Simulation summary

| Crystal | Case | Method | Remark | Result |
|---|---|---|---|---|
| CH₃N(CH₂)CH₃ adsorbed on the Ni (111) facet | - | rev-vdW-DF2 | - | shortest C–Ni bond length between adsorbate and surface 2.09 angstrom; shortest N–Ni bond length between adsorbate and surface 2.00 angstrom; longest C-N bond length in the adsorbate 1.48 angstrom |
| 2×1-reconstructed Si(001), otherwise H-terminated | reaction SnH4(g) → SnH3* + H* (dissociative adsorption) at neighbouring atoms of two dimers in one row (bare Si and bare Si), surface supercell of 2.36 nm² | RPBE//r2SCAN+rVV10 | not checked against measurements | adsorption energy prior to reaction, negative for binding 0.06 eV; overall reaction energy, from the separated reactants to the product -2.32 eV |
| I-transfer step from adsorbed RhI₃ to the Rh(111) surface, RhI₃* → RhI₂* + I* | - | RPBE//rev-vdW-DF2 | this method puts whole depositions too far uphill | energy change of the surface reaction, each species adsorbed on its own -0.10 eV |
| amorphous SiO2 with 4.1 Si-CH3 per nm² | Co atom (in a molecule with no bond to the surface; bonded to 5 C and Co; one of 2 alike) of intact adsorbed dicobalt hexacarbonyl tert-butylacetylene, coverage 0.69 per nm² | r2SCAN+rVV10 | one small patch, and a learned potential made the glass | min. Co-C bond distance 1.76 angstrom; largest bonded Co–C distance 1.97 angstrom; r(Co-Co) 2.45 angstrom; z coordinate relative to the highest non-hydrogen atom of the slab without adsorbate 2.3 angstrom |
| the reaction Ru(EtCp)(dmpd)* → Ru(cyclo[C(CHCH3)CHCHCHCH])(dmpd)* + H* on Ru(10-11) | dmpd: 2,4-dimethylpentadienyl | harmonic transition-state theory on RPBE//rev-vdW-DF2 | the reactant is unbound in this method, so this means little | base-10 logarithm of the forward reaction rate constant in s⁻¹ at 200 °C 10.9; base-10 logarithm of the forward reaction rate constant in s⁻¹ at 300 °C 11.2; base-10 logarithm of the forward reaction rate constant in s⁻¹ at 400 °C 11.5 |
| H at an interstitial site in low-density amorphous InGaZnO₄, ρ = 5.24 g cm⁻³ | sample average | HSE06 + transition-state theory with r2SCAN prefactors | a learned potential made the glass; the activation energy is too high, to judge by measurements | activation energy for defect diffusion (charge +1, 100–400 °C) 1.21 eV |
| nickel cluster (n = 4) on a bare AlN(10-10) substrate | most stable flat-lying geometry | r2SCAN+rVV10 | the flat form isn't level | minimum Ni–Ni distance within the cluster 2.31 angstrom; shortest distance to a surface N atom 1.90 angstrom; sum of the Bader charges of the cluster atoms -0.42 e; net spin magnetisation of the cluster by Hirshfeld partitioning 0.1 μ_B; energy to detach the cluster from the support with its shape held frozen (positive if bound) 7.79 eV |
| appearance of H⁺ from gaseous NbH₂ under electron impact (co-products: NbH + 2 e⁻) | - | PBE0-D3(BJ)//ωB97X-D3(BJ) | not checked against measurements | thermochemical reaction threshold ΔE(0 K) 16.21 eV |